Calculated properties

TM run on GaSbO4 in F-43m (remark: doubtful) finished: hole effective mass (harmonic mean over directions) = 2.566 m_0
rMS-RPBEl run on tetragonal Ta₂SbAsO₁₀ in P-4 (remark: doubtful) finished: hole effective mass (harmonic mean over directions) = 3.100 m_0
MS2 run on tetragonal MgIn₂S₄ (magnesium thioindate) in P-42m (remark: doubtful) finished: hole effective mass (harmonic mean over directions) = 0.640 m_0
DFT (r2SCAN) run on BaLaAuS2Se in Cmcm finished: hole effective mass (harmonic mean over directions) = 0.658 m_0
PBEsol+D3(BJ) run on orthorhombic HgZn₄Se₄Te in Imm2 (remark: doubtful) finished: hole effective mass (harmonic mean over directions) = 0.505 m_0
DFT (r2SCAN) run on monoclinic Lu₂BiSbO₈ in C2 finished: hole effective mass (harmonic mean over directions) = 3.322 m_0, ω_max(Γ) of the simulation cell = 704.7 cm-1, mixing enthalpy with respect to C2/c LuBiO₄ and C2/c LuSbO₄ = 7.355 meV atom⁻¹
rev-vdW-DF2 run on rhombohedral HfPt₂S₆ (hafnium platinum sulfide) in R-3 finished: hole effective mass (harmonic mean over directions) = 1.267 m_0, VRH shear modulus G = 21.43 GPa, Young's modulus E in the Hill approximation = 54.54 GPa, elastic constant C11 = 121.9 GPa, elastic constant C12 = 42.29 GPa
DFT-LDA run on NbOsBi in F-43m (remark: doubtful: the gap is so narrow that the bands may be inverted) finished: hole effective mass (harmonic mean over directions) = 0.522 m_0
DFT (r2SCAN) run on Ag2ZnZrTe4 in I-4 finished: hole effective mass (harmonic mean over directions) = 0.526 m_0
rVV10 run on rhombohedral YInSe₂ (yttrium indium selenide) in R3m finished: hole effective mass (harmonic mean over directions) = 0.236 m_0
DFT-LDA run on CdMgZn3STe4 in Cm finished: hole effective mass (harmonic mean over directions) = 0.207 m_0
r2SCAN+D3(BJ) run on KNaCs2Se2 in P4mm finished: hole effective mass (harmonic mean over directions) = 1.703 m_0, median energy of optical transitions = 5.419 eV
DFT (PBEsol) run on monoclinic Rb₂HfF₄Cl₂ in C2/m (remark: doubtful: two programs disagree under PBEsol) finished: hole effective mass (harmonic mean over directions) = 4.625 m_0
DFT (PBEsol) run on cubic Ca₃PbO₅ (calcium lead oxide) in P-43m finished: hole effective mass (harmonic mean over directions) = 1.640 m_0
DFT (r2SCAN) run on B3PAsSb in P3m1 finished: hole effective mass (harmonic mean over directions) = 0.253 m_0
DFT (r2SCAN) run on triclinic AlZn₂SbSO₅ in P1 finished: hole effective mass (harmonic mean over directions) = 1.161 m_0
TASK run on rhombohedral Ba₂SrB₂O₆ in R-3m (remark: doubtful) finished: hole effective mass (harmonic mean over directions) = 1.910 m_0
DFT (r2SCAN) run on Mg6SeS5 in P-62m finished: hole effective mass (harmonic mean over directions) = 0.593 m_0, ω_max(Γ) of the simulation cell = 409.8 cm-1, mixing enthalpy with respect to P63/mmc MgSe and P63/mmc MgS = 7.016 meV atom⁻¹
TASK run on monoclinic ScSn₃C₃N in Pm finished: hole effective mass (harmonic mean over directions) = 0.337 m_0
PBEsol+D3(BJ) run on trigonal Bi₄Sb₂Se₃ in P-3m1 finished: hole effective mass (harmonic mean over directions) = 0.064 m_0
WC run on SnSbO2I in I4mm (remark: doubtful) finished: hole effective mass (harmonic mean over directions) = 0.913 m_0
optB88-vdW run on trigonal BaTiAsPS₈ in P3 finished: hole effective mass (harmonic mean over directions) = 1.022 m_0
TASK run on cubic Sr₂Sn intermetallic in Fm-3m finished: hole effective mass (harmonic mean over directions) = 0.755 m_0
DFT (r2SCAN) run on Mg3Zn3S2Se2Te2 in P1 (remark: doubtful) finished: hole effective mass (harmonic mean over directions) = 0.656 m_0